[PET-OMat-S (machine-learned potential)] Rb2YBiTe4 (P2/m, #10) (remark: without LO-TO splitting): top zone-centre optical mode = 154 cm^-1
[LDA] Nb2CSi (Pmn21): volume per atom = 13.9 Å^3/atom